Calculated properties

FeCrAs2 in Pnnm; r²SCAN+DMFT at 600 K with a fixed double counting, paramagnetic, with an assumed rate for phonons; ρ_DMFT(600 K) 141 micro-ohm cm; thermopower at 600 K from DMFT -18.8 μV/K
ordered Mg0.5Cd0.5GeAs2 in I-4, temperature: 900, bands: hse06, carriers: electrons, doping: 19; strained cells' stresses (r²SCAN); longitudinal elastic modulus (AMSET input) 101 GPa